r²SCAN gives rhombohedral MgZn4Se4Te (space group R3m, no. 160) a hole effective mass m_h* harmonically averaged over directions of 0.454 mₑ.